Computed values

When Cr$_{2}$Ta$_{2}$C$_{3}$ (C2/m) (+3% (010) biaxial strain, out-of-plane dimension fixed) is calculated with GGA-PBEsol, the density of electronic states g(E) within roughly 0.2 eV on either side of the Fermi level is 0.502 states/eV per atom, the ΔE vs. the undeformed cell is 36.43 meV atom⁻¹ and the mean biaxial stress (tension positive) is 16.88 GPa.
When BaRh$_{2}$Sn (R-3m) (+1.5% [0001] uniaxial strain, lateral dimensions fixed) is calculated with GGA-PBEsol, the density of electronic states g(E) within roughly 0.2 eV on either side of the Fermi level is 0.714 states/eV per atom, the average Fermi velocity is 4.324 10⁵ m/s, the ΔE vs. the undeformed cell is 1.451 meV atom⁻¹ and the uniaxial stress (tension positive) is 1.254 GPa.
We ran optB88-vdW on θ-TaN (P-6m2) and found that its density of electronic states g(E) within roughly 0.2 eV on either side of the Fermi level is 0.034 states/eV per atom.
We ran LDA on MgCu$_{3}$ (I4/mmm) and found that its density of electronic states g(E) within roughly 0.2 eV on either side of the Fermi level is 0.289 states/eV per atom and its average Fermi velocity is 10.89 10⁵ m/s.
We ran r²SCAN on Tl2SbBi (I-42d) and found that its density of electronic states g(E) within roughly 0.2 eV on either side of the Fermi level is 0.149 states/eV per atom.
We ran vdW-DF3-opt1 on CdCo$_{2}$P$_{2}$ (I4/mmm) and found that its density of electronic states g(E) within roughly 0.2 eV on either side of the Fermi level is 0.634 states/eV per atom.
We ran r²SCAN on Mg$_{2}$Sc$_{6}$O (Fm-3m) and found that its density of electronic states g(E) within roughly 0.2 eV on either side of the Fermi level is 0.937 states/eV per atom, its Hill shear modulus is 43.91 GPa, its E$_{Hill}$ is 107.8 GPa, its elastic constant C$_{11}$ is 101.9 GPa, its elastic constant C$_{12}$ is 48.11 GPa and its elastic constant C$_{44}$ is 60.97 GPa.
When V$_{2}$MoIr (Fm-3m) is calculated with r²SCAN+SOC, the density of electronic states g(E) within roughly 0.2 eV on either side of the Fermi level is 1.013 states/eV per atom.
We ran PBEsol+SOC on Si$_{2}$Ge$_{3}$C (Imm2) (+2.25% [010]/[100] shear strain) and found that its density of electronic states g(E) within roughly 0.2 eV on either side of the Fermi level is 0.044 states/eV per atom.
When La$_{3}$Cu (P4/mmm) is calculated with LDA, the density of electronic states g(E) within roughly 0.2 eV on either side of the Fermi level is 1.469 states/eV per atom and the average Fermi velocity is 3.048 10⁵ m/s.
When InGaB$_{2}$As$_{3}$Sb (Cm) is calculated with GGA-PBEsol, the density of electronic states g(E) within roughly 0.2 eV on either side of the Fermi level is 0.083 states/eV per atom.
We ran r²SCAN on TiCu$_{4}$Al (F-43m) and found that its density of electronic states g(E) within roughly 0.2 eV on either side of the Fermi level is 0.851 states/eV per atom, its Drude plasma energy ħω_p averaged over directions is 3.255 eV and its orientationally averaged ρλ figure of merit is 12.98 10⁻¹⁶ Ω m².
We ran rVV10 on Hg7Sn (Fm-3m) and found that its density of electronic states g(E) within roughly 0.2 eV on either side of the Fermi level is 0.335 states/eV per atom.
When Mg$_{2}$YSi$_{2}$ (I4/mmm) is calculated with r²SCAN, the density of electronic states g(E) within roughly 0.2 eV on either side of the Fermi level is 0.401 states/eV per atom, the Drude plasma energy ħω_p averaged over directions is 4.989 eV, the in-plane Drude plasma frequency is 4.315 eV, the c-axis Drude plasma frequency is 6.117 eV, the orientationally averaged ρλ figure of merit is 14.62 10⁻¹⁶ Ω m² and the in-plane ρλ product is 18.85 10⁻¹⁶ Ω m².
We ran r²SCAN on Mg$_{4}$Pt$_{3}$AuGa$_{2}$ (C2) (+3% (001) biaxial strain) and found that its density of electronic states g(E) within roughly 0.2 eV on either side of the Fermi level is 0.287 states/eV per atom, its ΔE vs. the undeformed cell is 16.00 meV atom⁻¹ and its mean biaxial stress (tension positive) is 4.665 GPa.
When NbAl$_{2}$Mn$_{3}$ (P4/mmm) (at the lattice parameters of HfAl$_{2}$Mn$_{3}$) is calculated with rMS-RPBEl, the density of electronic states g(E) within roughly 0.2 eV on either side of the Fermi level is 0.700 states/eV per atom, the spin polarization near the Fermi level is -10.20 % and the largest local magnetic moment (spin contribution) is 3.464 Bohr magnetons.
When ZrVP (P-62m) (at the lattice parameters of ZrMoP) is calculated with r²SCAN, the density of electronic states g(E) within roughly 0.2 eV on either side of the Fermi level is 0.316 states/eV per atom, the spin polarization near the Fermi level is -35.07 % and the largest local magnetic moment (spin contribution) is 1.465 Bohr magnetons.
When Sc$_{4}$IrAu (P4/mmm) is calculated with GGA-PBEsol, the density of electronic states g(E) within roughly 0.2 eV on either side of the Fermi level is 1.385 states/eV per atom, the spin polarization near the Fermi level is 23.05 % and the largest local magnetic moment (spin contribution) is 0.234 Bohr magnetons.
We ran vdW-DF on HfRuIr6 (P4/mmm) and found that its density of electronic states g(E) within roughly 0.2 eV on either side of the Fermi level is 0.912 states/eV per atom.
We ran rSCAN on CaIr$_{2}$SiP (I4mm) and found that its density of electronic states g(E) within roughly 0.2 eV on either side of the Fermi level is 0.286 states/eV per atom.
We ran GGA-PBEsol on CaCu3B (P-6m2) and found that its density of electronic states g(E) within roughly 0.2 eV on either side of the Fermi level is 0.435 states/eV per atom, its Hill shear modulus is 33.50 GPa, its E$_{Hill}$ is 89.84 GPa, its elastic constant C$_{11}$ is 172.8 GPa, its elastic constant C$_{12}$ is 82.93 GPa and its elastic constant C$_{13}$ is 67.61 GPa.
When CuAlTe$_{2}$ (R3m) (+1.5% [1-100] uniaxial strain) is calculated with GGA-PBEsol, the density of electronic states g(E) within roughly 0.2 eV on either side of the Fermi level is 0.098 states/eV per atom, the ΔE vs. the undeformed cell is 0.987 meV atom⁻¹ and the uniaxial stress (tension positive) is 0.808 GPa.
When ZrSn$_{2}$ (Cmcm) is calculated with LAK, the density of electronic states g(E) within roughly 0.2 eV on either side of the Fermi level is 0.290 states/eV per atom.
When Ca (Im-3m) is calculated with LDA, the density of electronic states g(E) within roughly 0.2 eV on either side of the Fermi level is 1.469 states/eV per atom, the average Fermi velocity is 2.696 10⁵ m/s and the E − E$_{fcc}$ is 8.07 meV atom⁻¹.
We ran optB86b-vdW on NbWMo$_{4}$ (P3m1) and found that its density of electronic states g(E) within roughly 0.2 eV on either side of the Fermi level is 0.496 states/eV per atom.
We ran vdW-DF2 on Ta4SiC2As (P-6m2) and found that its density of electronic states g(E) within roughly 0.2 eV on either side of the Fermi level is 0.273 states/eV per atom.
When Hf$_{2}$Ge (I4/mcm) is calculated with GGA-PBEsol, the density of electronic states g(E) within roughly 0.2 eV on either side of the Fermi level is 0.389 states/eV per atom, the Drude plasma energy ħω_p averaged over directions is 3.784 eV, the in-plane Drude plasma frequency is 2.870 eV, the c-axis Drude plasma frequency is 5.146 eV, the orientationally averaged ρλ figure of merit is 17.93 10⁻¹⁶ Ω m² and the in-plane ρλ product is 28.60 10⁻¹⁶ Ω m².
We ran SCAN on TiSn2Se6 (C2/m) (-3% biaxial strain in the (001) plane, other dimensions held) and found that its density of electronic states g(E) within roughly 0.2 eV on either side of the Fermi level is 0.167 states/eV per atom.
When Ba$_{2}$Cd$_{6}$BiSb (Amm2) is calculated with r²SCAN+SOC, the density of electronic states g(E) within roughly 0.2 eV on either side of the Fermi level is 0.202 states/eV per atom.
When Ta$_{2}$NbRu (P4/mmm) (-2.25% (100) biaxial strain) is calculated with GGA-PBEsol, the density of electronic states g(E) within roughly 0.2 eV on either side of the Fermi level is 0.516 states/eV per atom, the average Fermi velocity is 5.538 10⁵ m/s, the ΔE vs. the undeformed cell is 19.00 meV atom⁻¹ and the mean biaxial stress (tension positive) is -8.746 GPa.
When CoGe (Pnma) is calculated with HSE06, the density of electronic states g(E) within roughly 0.2 eV on either side of the Fermi level is 0.340 states/eV per atom.
We ran r²SCAN on YCo$_{2}$Si$_{2}$ (I4/mmm) (at the lattice parameters of CaCo$_{2}$Si$_{2}$) and found that its density of electronic states g(E) within roughly 0.2 eV on either side of the Fermi level is 0.444 states/eV per atom.